* V3Ga2S6 (R32): rev-vdW-DF2 total magnetic moment per atom 0.00 Bohr magnetons per atom
* VRhOF4 (Pc): r2SCAN+U (remark: the magnetic order is undecided) total magnetic moment per atom 0.29 Bohr magnetons per atom
* AgTlF4 (R-3m): HSEsol total magnetic moment per atom 0.00 Bohr magnetons per atom
* Co3Si (Cmcm): r²SCAN total magnetic moment per atom 0.85 Bohr magnetons per atom
* TcTiO4 (I-4m2): r2SCAN+U total magnetic moment per atom 0.00 Bohr magnetons per atom
* In2RuO5 (C2/c): r²SCAN total magnetic moment per atom 0.00 Bohr magnetons per atom
* V2BaS5 (Pmmn): r2SCAN+rVV10 total magnetic moment per atom 0.00 Bohr magnetons per atom
* Re2IrRhCu2S8 (P-1): HSE total magnetic moment per atom 0.00 Bohr magnetons per atom
* CrB2 (Cmmm): r²SCAN (remark: the magnetic order is undecided) total magnetic moment per atom 0.65 Bohr magnetons per atom
* CuNiCoSnS4 (Cm): r2SCAN+rVV10 total magnetic moment per atom 0.00 Bohr magnetons per atom
* HoOCl (P4/ncc): r2SCAN+rVV10 (remark: 4f moments left out) total magnetic moment per atom 0.00 Bohr magnetons per atom
* W2NiO7 (Pa-3): r2SCAN+U+rVV10 total magnetic moment per atom 0.00 Bohr magnetons per atom
* NiLa2O4 (I4/mmm): r²SCAN total magnetic moment per atom 0.00 Bohr magnetons per atom
* LiAgBeSiS4 (Pc): r2SCANh total magnetic moment per atom 0.00 Bohr magnetons per atom
* Ti3W4B8 (Immm): r²SCAN total magnetic moment per atom 0.00 Bohr magnetons per atom
* Zn4NiY (Cmmm): r²SCAN total magnetic moment per atom 0.00 Bohr magnetons per atom
* InRuO3 (Pnma): r2SCAN+rVV10 total magnetic moment per atom 0.20 Bohr magnetons per atom
* BiAsS3 (Pnma): r2SCAN+rVV10 total magnetic moment per atom 0.00 Bohr magnetons per atom
* WBa2S5 (C2/m): r²SCAN total magnetic moment per atom 0.00 Bohr magnetons per atom
* N2H8KSiF7 (P212121): r²SCAN total magnetic moment per atom 0.00 Bohr magnetons per atom
* Sn2C (P21): r²SCAN total magnetic moment per atom 0.00 Bohr magnetons per atom
* Ti17W16B32C17 (P-6m2): r²SCAN total magnetic moment per atom 0.00 Bohr magnetons per atom
* HfFeMnN3 (Cm): r²SCAN total magnetic moment per atom 0.00 Bohr magnetons per atom
* Ni2CoGe2 (C2/c): r²SCAN total magnetic moment per atom 0.00 Bohr magnetons per atom
* Nb6Sb2H (P-4m2): r²SCAN total magnetic moment per atom 0.00 Bohr magnetons per atom
* CsCeBO6C (P-1): r2SCAN+rVV10 total magnetic moment per atom 0.00 Bohr magnetons per atom
* FeNb2 (I4/mmm): r²SCAN total magnetic moment per atom 0.28 Bohr magnetons per atom
* Cs2MgNbTe4 (I-42m): r²SCAN total magnetic moment per atom 0.00 Bohr magnetons per atom
* Mo4Mg15O21 (C2/m): r2SCAN+U total magnetic moment per atom 0.00 Bohr magnetons per atom
* Ti2Mo3Al5 (Cm): r²SCAN total magnetic moment per atom 0.00 Bohr magnetons per atom
* Mn2GeSe5 (P-1): r2SCAN+rVV10 total magnetic moment per atom 1.00 Bohr magnetons per atom
* Ta4Si (Cmcm): r²SCAN total magnetic moment per atom 0.00 Bohr magnetons per atom